crystal; symmetry; theory; remark; result; experimental value
Rb3LiMg2Cl8; P-3m1; HSE06; -; "calculated direct band gap 6.41 eV; calculated E_gap with SO coupling 6.40 eV"; -
Li4NiTiO6; C2; HSE06; -; "calculated direct band gap 3.42 eV; calculated E_gap with SO coupling 3.10 eV"; -
LaTeF; P-6m2; HSE06; -; "calculated direct band gap 1.39 eV; calculated E_gap with SO coupling 1.09 eV; calculated lowest direct bandgap including spin-orbit interaction 1.09 eV"; -
orthorhombic InTmBa2Se5; No. 36; r2SCAN+rVV10; 4f levels left out; calculated direct band gap 1.63 eV; -
trigonal Hf2SeS3; No. 164; HSE06; -; "calculated direct band gap 1.67 eV; calculated E_gap with SO coupling 1.44 eV; calculated lowest direct bandgap including spin-orbit interaction 1.54 eV"; -
trigonal Ag2SrBaAs2; No. 164; HSE06; -; "calculated direct band gap 0.58 eV; calculated E_gap with SO coupling 0.51 eV; calculated lowest direct bandgap including spin-orbit interaction 0.51 eV"; -
monoclinic C5NCl5; No. 7; HSE06; -; "calculated direct band gap 4.34 eV; calculated E_gap with SO coupling 4.34 eV"; -
cubic In7GeIrO8; No. 216; GW (G0W0 from r2SCAN); -; "calculated direct band gap 1.57 eV; Z_VBM 0.77; renormalisation factor Z at the conduction-band minimum 0.81; calculated E_gap with SO coupling 1.47 eV; calculated lowest direct bandgap including spin-orbit interaction 1.47 eV"; -
rhombohedral MnO2; No. 166; HSE06; -; calculated direct band gap 3.47 eV; MnO2 (pyrolusite, P42/mnm): band gap 0.25 eV
C18H15NO6; P-1; r2SCAN+rVV10; -; calculated direct band gap 2.52 eV; -
triclinic C10H10Cl2N6O; No. 2; HSE06; -; "calculated direct band gap 4.49 eV; calculated E_gap with SO coupling 4.46 eV"; -
fergusonite NbPrO4; -; HSE06; 4f levels left out; calculated direct band gap 5.38 eV; -
C11H11BrN2O2; P21; HSE06; -; "calculated direct band gap 5.04 eV; calculated E_gap with SO coupling 5.00 eV"; -
trigonal ZnHgSrF6; No. 163; HSE06; -; "calculated direct band gap 4.97 eV; calculated E_gap with SO coupling 4.83 eV; calculated lowest direct bandgap including spin-orbit interaction 4.83 eV"; -
cubic AmNaCs2F6; No. 225; HSE06; -; calculated direct band gap 3.65 eV; -
monoclinic CrAcAsO6; No. 5; HSE06; -; "calculated direct band gap 2.80 eV; calculated E_gap with SO coupling 2.79 eV"; -
monoclinic C9H12N2O5; No. 5; r2SCAN+rVV10; -; calculated direct band gap 2.99 eV; -
monoclinic HgPbCa2Cl8; No. 10; HSE06; -; "calculated direct band gap 4.10 eV; calculated E_gap with SO coupling 3.71 eV; calculated lowest direct bandgap including spin-orbit interaction 4.07 eV"; -
rhombohedral BiSbTe2S; No. 160; GW (G0W0 from r2SCAN); -; "calculated direct band gap 0.68 eV; Z_VBM 0.76; renormalisation factor Z at the conduction-band minimum 0.78"; -
orthorhombic Rb2AsH; No. 63; HSE06; -; "calculated direct band gap 1.64 eV; calculated E_gap with SO coupling 1.64 eV"; -
monoclinic Cr2CeBa3O9; No. 5; r2SCAN+U; -; calculated direct band gap 0.86 eV; -
trigonal Ag3FeC6N6; No. 162; HSE06; -; calculated direct band gap 2.43 eV; -
monoclinic C10H8O4; No. 15; r2SCAN+rVV10; -; calculated direct band gap 4.59 eV; -
rhombohedral Sb2PoSe2; No. 160; r2SCAN+rVV10; -; "calculated direct band gap 0.55 eV; calculated E_gap with SO coupling 0.00 eV"; -
NaClF6; C2/m; HSE06; -; "calculated direct band gap 4.14 eV; calculated E_gap with SO coupling 4.10 eV"; -
LiNbO2; P63/mmc; GW (G0W0 from r2SCAN); -; "calculated direct band gap 2.44 eV; Z_VBM 0.76; renormalisation factor Z at the conduction-band minimum 0.76; calculated E_gap with SO coupling 2.39 eV; calculated lowest direct bandgap including spin-orbit interaction 2.39 eV"; -
monoclinic Gd5O10Se2Cl3; No. 12; HSE06; -; calculated direct band gap 5.41 eV; -
monoclinic AsP5; No. 8; HSE06; -; "calculated direct band gap 0.77 eV; calculated E_gap with SO coupling 0.77 eV"; -
tetragonal spinel Cr2CuO4; -; HSE06; -; calculated direct band gap 2.25 eV; -
Sc2PaIO8; Cmmm; HSE06; -; "calculated direct band gap 3.68 eV; calculated E_gap with SO coupling 2.99 eV; calculated lowest direct bandgap including spin-orbit interaction 3.26 eV"; -
orthorhombic AlNaRb2Sb2; No. 72; HSE06; -; "calculated direct band gap 1.88 eV; calculated E_gap with SO coupling 1.60 eV; calculated lowest direct bandgap including spin-orbit interaction 1.82 eV"; -
rhombohedral AmFrTe2; No. 166; HSE06; -; calculated direct band gap 0.90 eV; -